Crystal  Symmetry  System  Functional  Result
La<sub>2</sub>YAl<sub>2</sub>  P4/mbm, No. 127  -  r2SCAN meta-GGA  mean atomic volume 30 Å³/atom
CdGeSiO<sub>5</sub>  C2/c, No. 15  -  HSE06 hybrid DFT  formation energy per atom -2.0 eV per atom
Tl<sub>2</sub>I<sub>4</sub>O<sub>3</sub>  Cm, No. 8  no spin  r2SCAN+rVV10  B<sub>0</sub> 17 GPa
SrLa2H4O2  I4/mmm  -  r2SCAN meta-GGA  net magnetic moment μ 0.0 μB/atom
BeBrCl  Cmc21  -  HSE06 hybrid DFT  calculated VBM–CBM gap 6.9 eV
LiCaAs  P-6m2, No. 187  temperature: 300, grain: 50  Boltzmann equation in PET-MAD, on a structure that the potential relaxed and DFT didn't  mean LTC at room temperature (phonon Boltzmann equation, machine-learned force field) 3.12 W/m·K; κ<sub>ph</sub> at room temperature along the most thermally conductive direction, from the BTE using a machine learning potential (MLP) 3.76 W/m·K; min. principal κ<sub>L</sub> (300 K, BTE, MLIP) 2.80 W/m·K; ratio of maximum to minimum directional lattice thermal conductivity at room temperature from the Boltzmann transport equation with a machine learning interatomic potential 1.34; average lattice thermal conductivity without isotope scattering at room temperature from the Boltzmann transport equation with a machine-learned interatomic potential 3.16 W/m·K; average fractional linewidth Γ/ω at room temperature from the phonon BTE with an ML potential 2.5 %
BaCoRuSb<sub>2</sub>  I-4m2, No. 119  -  GGA-PBEsol  line resistivity at 8 nm linewidth and 300 K (square cross-section) 73.5 μΩ cm
TiIr<sub>2</sub>Zn  Fm-3m, No. 225  -  r2SCAN meta-GGA  mass density 14.70 g/cm3; energy relative to the most stable decomposition products -113 meV per atom; cohesion energy 5.88 eV per atom; total DOS at the Fermi energy 0.08 per eV per atom